Simulation summary

formula; space group; system; functional; result
ScNbSi₄; #139; -; AM05; electronic density of states near the Fermi level (within about 0.2 eV) 0.538 states/eV per atom
YNi2P2; I4/mmm; -; GGA-PBE; "electronic density of states near the Fermi level (within about 0.2 eV) 0.316 states/eV per atom; Drude plasma energy ħω_p averaged over directions 4.089 eV; bare in-plane plasma frequency ωp,ab 3.903 eV; unscreened plasma frequency along c 4.437 eV; ⟨ρλ⟩ (orientational average) 15.54 10⁻¹⁶ Ω m²; resistivity–mean free path product in the basal plane 17.35 10⁻¹⁶ Ω m²"
ε-Ti₂N; -; +1.5% uniaxial strain along [100]; DFT-LDA; "electronic density of states near the Fermi level (within about 0.2 eV) 0.473 states/eV per atom; strain energy Es 1.755 meV per atom; σ (uniaxial, tension positive) 3.151 GPa"
Heusler Co₂MnGa; -; -; r²SCAN; "electronic density of states near the Fermi level (within about 0.2 eV) 0.647 states/eV per atom; average Fermi velocity 2.363 10⁵ m/s; spin polarization P close to the Fermi level 18.74 %; arithmetic mean of the Voigt and Reuss shear moduli 101.7 GPa; VRH-averaged elastic modulus E 258.5 GPa; c11 258.4 GPa"